* hexagonal GeO2, aluminum substitutional on germanium (AlGe), charge -1, atom: O with 1 Ge at 1.71 Å and 1 Al at 1.75 Å, 1.8 Å from the defect: PBEsol ΔSCF on r2SCAN geometries (remark: such values missed their lab check) O 1s core-level shift (CLS) referenced to the ideal bulk crystal -1.62 eV